DFT results

Formula, Symmetry, Theory, D(E) averaged from about 0.2 eV below to about 0.2 eV above EF [states/eV per atom]
V4MnAl, P4/mmm, MS-B86bl, 1.114